Calculated properties

hydrogen interstitial in low-density a-InGaZnO4 with a density of 5.24 g cm⁻³, simulation cell of 168 atoms, sample ID 2 by r2SCAN (remark: a learned potential made the glass; not checked against measurements; the RPA puts such levels lower in energy) => transition level below conduction band (+1/-1, between each charge's most stable site, counting only the hydride at -1) -0.88 eV